Tl2Cd3Cl8 [R-3m], In on Cd's site; r²SCAN+rVV10, against HSE06's band edges; donor level below the conduction-band bottom 1.78 eV; defect's acceptor level, above the valence-band top 2.83 eV; defect's deepest level, from the nearer band edge 1.78 eV